| crystal | case | method | remark | result |
|---|---|---|---|---|
| α-cristobalite SiO2(101) with 4.9 single silanols per nm² | band of the O-H stretch of weakly hydrogen-bonded OH bonded to Si (the higher in wavenumber of 2 such; 3 modes per cell) at the reacting site before the step O-H* + MoOCl4 → O-MoOCl3* + HCl, 1.6 nm² cell | r2SCAN+rVV10 | not checked against measurements | integrated IR absorption intensity per cell, polarised along the surface normal 11 km/mol |
| m-HfO2 | Sn-on-Hf substitution paired with Li at an interstitial site (Sn_Hf–Li_i), in its lowest form at each charge | DFT-HSE06 | not checked against measurements | variation in defect formation energy with Fermi level at the top of the valence band, charge state +1, isotropic volume change of -1.5% 58 meV; variation in defect formation energy with Fermi level at the top of the valence band, charge state +1, isotropic volume change of +1.5% -85 meV; formation energy at -2% (001) biaxial strain relative to the unstrained crystal, charge state +1, Fermi level at the valence band maximum -85 meV; formation energy at +2% (001) biaxial strain relative to the unstrained crystal, charge state +1, Fermi level at the valence band maximum -15 meV; ΔE_f (q = +1, E_F = E_VBM) at -1% strain under uniaxial stress along [100] 3 meV; ΔE_f (q = +1, E_F = E_VBM) at +1% strain under uniaxial stress along [100] -4 meV |